DFT results

Calculations on the band of the In-O stretch of OH bonded to Ga and In (mixed with the skeletal bend at OH bonded to Ga and In; skeletal bend at Mo bonded to Cl and four O; one mode per cell) at the reacting site before the step O-MoO2Cl* + H2O → O-MoO2(OH)* + HCl (earlier: MoO2Cl2 binds at O-H and loses Cl as HCl) on amorphous InGaZnO4 with 6.9 OH per nm² (1.2 nm² cell) with r²SCAN+rVV10 (remark: one small patch, and a learned potential made the glass; less sure, as it couples to atoms that were held) yield a share of the assigned vibration in the band of 49 %. With r²SCAN+rVV10, we obtain for the band of the rock of CH3 bonded to C (mixed with the rock of CH3 bonded to N; rock of CH2 bonded to C and N; the 2nd highest in wavenumber of 3 such; 3 modes per cell) at the reacting site after the step Hf(NEtMe)4 → Hf(NEtMe)3* + NEtMe* on adsorbate-free β-Si3N4(0001) surface (1.5 nm² cell) (remark: the product may have lower forms) a share of the assigned vibration in the band of 36 %. With r²SCAN+rVV10, we obtain for the band of the torsion of OH bonded to Si (mixed with the torsion of NH2 bonded to N; 3 modes per cell) at the reacting site after the step O-MoCl4* + N2H4 → O-MoCl3(NHNH2)* + HCl (earlier: MoCl5 binds at O-H and loses Cl as HCl) on (101)-oriented alpha-cristobalite SiO2 with 4.9 Q3 Si-OH surface sites per nm² (1.6 nm² cell) (remark: the product may have lower forms; less sure, as it couples to atoms that were held) a share of the assigned vibration in the band of 62 %. Calculations on the band of the symmetric Ga-Cl stretch of Cl bonded to Ga (mixed with the Si-Ga stretch of Ga bonded to two Cl and Si; motion of the slab's own bonds; one mode per cell) at the reacting site after the step GaCl3(g) → GaCl2* + Cl* (at two bonded surface atoms (bare Si and bare Si)) on Si(110) slab with H atoms on the remaining surface sites (1.3 nm² cell) with r²SCAN+rVV10 (remark: the product may have lower forms; less sure, as it couples to atoms that were held) yield a share of the assigned vibration in the band of 45 %. With r²SCAN+rVV10, we obtain for the band of the skeletal bend at C bonded to three C and Pt (mixed with the rock of CH2 bonded to C and Ir; the 3rd highest in wavenumber of 3 such; one mode per cell) at the reacting site after the step Pt(MeCp)Me3 → C9H15Pt* + H* (Pt(MeCp)Me3 dissociates at a C-H bond of the ring's methyl) on Ir(111) with no preadsorbed species (1.0 nm² cell) (remark: the product may have lower forms) a share of the assigned vibration in the band of 28 %.